DFT results

| Compound | Space group | Case | Theory | Theoretical bandgap [eV] |
|---|---|---|---|---|
| AuK₃CsCl₃ | Pm3̄m | (111) in-plane biaxial strain of +3%, no out-of-plane cell relaxation | HSE06 hybrid DFT | 4.41 |
| InPtTi₆ | Pm3̄ | - | rSCAN | 0.00 |